{"formula": "arsenic(V) sulfide", "sg": "Fdd2, #43", "case": "holes in the valence band", "xc": "HSE06 + SOC", "maximum S²σ/τ at 300 K [×10¹⁰ W/(m K² s)]": 12, "maximum S²σ/τ at 600 K [×10¹⁰ W/(m K² s)]": 20, "maximum S²σ/τ at 900 K [×10¹⁰ W/(m K² s)]": 23}
{"formula": "ZnIn2SnAs4", "sg": "I-42m", "case": "electrons", "xc": "HSE06 + SOC", "maximum S²σ/τ at 300 K [×10¹⁰ W/(m K² s)]": 0.72, "maximum S²σ/τ at 600 K [×10¹⁰ W/(m K² s)]": 2.0, "maximum S²σ/τ at 900 K [×10¹⁰ W/(m K² s)]": 4.8}
{"formula": "CuTaF₆", "sg": "R3̄, #148", "case": "holes in the valence band", "xc": "HSE06 + SOC", "remark": "The holes are so heavy that they may hop rather than move in bands, which the calculation assumes", "maximum S²σ/τ at 300 K [×10¹⁰ W/(m K² s)]": 25, "maximum S²σ/τ at 600 K [×10¹⁰ W/(m K² s)]": 20, "maximum S²σ/τ at 900 K [×10¹⁰ W/(m K² s)]": 16}
{"formula": "1:2 ordered perovskite barium calcium niobate", "case": "mobile electrons", "xc": "r2SCAN + SOC", "maximum S²σ/τ at 300 K [×10¹⁰ W/(m K² s)]": 28, "maximum S²σ/τ at 600 K [×10¹⁰ W/(m K² s)]": 61, "maximum S²σ/τ at 900 K [×10¹⁰ W/(m K² s)]": 82}
{"formula": "Cs2NaAl3F12", "sg": "R-3m", "case": "holes", "xc": "r2SCAN + SOC", "remark": "The holes are so heavy that they may hop rather than move in bands, which the calculation assumes", "maximum S²σ/τ at 300 K [×10¹⁰ W/(m K² s)]": 7.6, "maximum S²σ/τ at 600 K [×10¹⁰ W/(m K² s)]": 7.4, "maximum S²σ/τ at 900 K [×10¹⁰ W/(m K² s)]": 7.7}
{"formula": "La₄N₂Te₂Se", "sg": "C2/m, #12", "case": "mobile electrons", "xc": "r2SCAN + SOC", "remark": "The undoped crystal's own electrons and holes change the coefficient by 10 μV/K or more up to 10¹⁸ per cm³ at 900 K, and the second set's often at heavier doping and lower temperature too. Those values hang on the gap, and on giving electrons and holes the same relaxation time. r2SCAN usually makes a gap too narrow. HSE06 gives these bands a gap of 1.21 eV", "maximum S²σ/τ at 300 K [×10¹⁰ W/(m K² s)]": 11, "maximum S²σ/τ at 600 K [×10¹⁰ W/(m K² s)]": 20, "maximum S²σ/τ at 900 K [×10¹⁰ W/(m K² s)]": 25}
{"formula": "Ba₂GeSe₂S₂", "sg": "P2₁/m, #11", "case": "mobile electrons", "xc": "HSE06 + SOC", "maximum S²σ/τ at 300 K [×10¹⁰ W/(m K² s)]": 4.2, "maximum S²σ/τ at 600 K [×10¹⁰ W/(m K² s)]": 12, "maximum S²σ/τ at 900 K [×10¹⁰ W/(m K² s)]": 20}
{"formula": "InSiTe₃", "sg": "P3̄1m, #162", "case": "mobile electrons", "xc": "HSE06 + SOC", "maximum S²σ/τ at 300 K [×10¹⁰ W/(m K² s)]": 8.0, "maximum S²σ/τ at 600 K [×10¹⁰ W/(m K² s)]": 26, "maximum S²σ/τ at 900 K [×10¹⁰ W/(m K² s)]": 45}
{"formula": "YAg₃Se₃", "sg": "R3̄, #148", "case": "holes in the valence band", "xc": "HSE06 + SOC", "maximum S²σ/τ at 300 K [×10¹⁰ W/(m K² s)]": 11, "maximum S²σ/τ at 600 K [×10¹⁰ W/(m K² s)]": 27, "maximum S²σ/τ at 900 K [×10¹⁰ W/(m K² s)]": 40}
{"formula": "Ag2MgSiTe4", "sg": "I-42m", "case": "electrons", "xc": "r2SCAN + SOC", "remark": "The undoped crystal's own electrons and holes change the coefficient by 10 μV/K or more up to 10¹⁸ per cm³ at 900 K, and the second set's often at heavier doping and lower temperature too. Those values hang on the gap, and on giving electrons and holes the same relaxation time. r2SCAN usually makes a gap too narrow. HSE06 gives these bands a gap of 1.22 eV", "(S²σ/τ)_max at T = 300 K subject to abs(S) ≥ 100 μV/K [×10¹⁰ W/(m K² s)]": 5.5}
{"formula": "zirconium diarsenide", "sg": "Pnma, #62", "case": "holes in the valence band", "xc": "HSE06 + SOC", "maximum S²σ/τ at 300 K [×10¹⁰ W/(m K² s)]": 3.4, "maximum S²σ/τ at 600 K [×10¹⁰ W/(m K² s)]": 7.7, "maximum S²σ/τ at 900 K [×10¹⁰ W/(m K² s)]": 11}
{"formula": "Cu₂HgSiTeS₃", "sg": "Cm, #8", "case": "mobile electrons", "xc": "HSE06 + SOC", "(S²σ/τ)_max at T = 300 K subject to abs(S) ≥ 100 μV/K [×10¹⁰ W/(m K² s)]": 3.4, "(S²σ/τ)_max at T = 900 K subject to abs(S) ≥ 100 μV/K [×10¹⁰ W/(m K² s)]": 22}
{"formula": "AgZnPS₄", "sg": "I4̄, #82", "case": "mobile electrons", "xc": "HSE06 + SOC", "maximum S²σ/τ at 300 K [×10¹⁰ W/(m K² s)]": 24, "maximum S²σ/τ at 600 K [×10¹⁰ W/(m K² s)]": 41, "maximum S²σ/τ at 900 K [×10¹⁰ W/(m K² s)]": 46}
{"formula": "C12H6Li2O4", "sg": "P21/c", "case": "holes", "xc": "HSE06 + SOC", "maximum S²σ/τ at 300 K [×10¹⁰ W/(m K² s)]": 12, "maximum S²σ/τ at 600 K [×10¹⁰ W/(m K² s)]": 16, "maximum S²σ/τ at 900 K [×10¹⁰ W/(m K² s)]": 17}
{"formula": "Ga₄Sb₃As", "sg": "P4̄3m, #215", "case": "mobile electrons", "xc": "r2SCAN + SOC", "remark": "The undoped crystal's own electrons and holes change the coefficient by 10 μV/K or more up to 10¹⁹ per cm³ at 300 K, up to 10¹⁹ at 600 K and up to 10¹⁹ at 900 K, and the second set's often at heavier doping and lower temperature too. Those values hang on the overlap, and on giving electrons and holes the same relaxation time. r2SCAN can close a real gap. HSE06 gives these bands a gap of 0.27 eV", "maximum S²σ/τ at 300 K [×10¹⁰ W/(m K² s)]": 1.3, "maximum S²σ/τ at 600 K [×10¹⁰ W/(m K² s)]": 5.9, "maximum S²σ/τ at 900 K [×10¹⁰ W/(m K² s)]": 14}
{"formula": "BaSnS2", "sg": "P21/c", "case": "electrons", "xc": "HSE06 + SOC", "maximum S²σ/τ at 300 K [×10¹⁰ W/(m K² s)]": 11, "maximum S²σ/τ at 600 K [×10¹⁰ W/(m K² s)]": 30, "maximum S²σ/τ at 900 K [×10¹⁰ W/(m K² s)]": 45}